Simulation summary

Mg/Mo co-substituted Pca2₁ HfO2 (Mg on 3.12% of cation sites, Mo on 3.12% of cation sites), stress-free, one quasi-random Hf30MgMoO64 cell, single domain, axis 1 the long one and 3 along the polarization as counted from fluorite by hybrid DFT (HSE06) (remark: not checked against measurements) -> piezoelectric stress coefficient e33 -1.61 C m⁻², piezoelectric stress coefficient e31 -2.91 C m⁻², piezoelectric stress coefficient e32 -1.77 C m⁻², piezoelectric stress coefficient e15 -0.46 C m⁻², piezoelectric stress coefficient e24 0.53 C m⁻²
Ca-substituted wurtzite ZnO (25% cation-site substitution), (0001) film at +3% biaxial strain, one quasi-random Zn36Ca12O48 cell, single domain by DFT (PBEsol) (remark: not checked against measurements) -> piezoelectric stress coefficient e33 2.02 C m⁻², piezoelectric stress coefficient e31 -0.40 C m⁻², piezoelectric stress coefficient e15 -0.29 C m⁻², e31,eff of a substrate-clamped thin film -1.96 C m⁻²
polar orthorhombic Pca21 phase of ZrO2 codoped with nitrogen on 3.12% and chlorine on 3.12% of the anion sites, stress-free, Zr32O60N2Cl2 cell, single domain, axis 1 the long one and 3 along the polarization as counted from fluorite by hybrid DFT (HSE06) (remark: not checked against measurements) -> piezoelectric stress coefficient e33 -1.42 C m⁻², piezoelectric stress coefficient e31 -2.21 C m⁻², piezoelectric stress coefficient e32 -1.94 C m⁻², piezoelectric stress coefficient e15 -0.40 C m⁻², piezoelectric stress coefficient e24 0.54 C m⁻²
Hf0.25Zr0.75O2 (Pca2₁) doped with Ti at 6.25% of the cation sublattice, stress-free, one quasi-random Zr23Hf7Ti2O64 cell, single domain, axis 1 the long one and 3 along the polarization as counted from fluorite by DFT (r2SCAN) (remark: not checked against measurements) -> piezoelectric stress coefficient e33 -1.95 C m⁻², piezoelectric stress coefficient e31 -3.18 C m⁻², piezoelectric stress coefficient e32 -2.41 C m⁻², piezoelectric stress coefficient e15 -0.55 C m⁻², piezoelectric stress coefficient e24 0.63 C m⁻²
polar orthorhombic (Pca21) ZrO2 with Tm on 6.25% of the cation sites and compensating vacancies on 1.56% of the O sites, stress-free, one quasi-random Zr30Tm2O63 cell, single domain, axis 1 the long one and 3 along the polarization as counted from fluorite by hybrid DFT (HSE06) (remark: not checked against measurements) -> piezoelectric stress coefficient e33 -1.18 C m⁻², piezoelectric stress coefficient e31 -1.56 C m⁻², piezoelectric stress coefficient e32 -1.62 C m⁻², piezoelectric stress coefficient e15 -0.24 C m⁻², piezoelectric stress coefficient e24 0.63 C m⁻²
polar Pca2₁ Hf0.75Zr0.25O2 containing Al on 6.25% of cation sites together with compensating O-site vacancies on 1.56% of O sites, stress-free, one quasi-random Hf23Zr7Al2O63 cell, single domain, axis 1 the long one and 3 along the polarization as counted from fluorite by DFT (LDA) (remark: not checked against measurements) -> piezoelectric stress coefficient e33 -1.44 C m⁻², piezoelectric stress coefficient e31 -1.33 C m⁻², piezoelectric stress coefficient e32 -1.59 C m⁻², piezoelectric stress coefficient e15 -0.27 C m⁻², piezoelectric stress coefficient e24 0.92 C m⁻²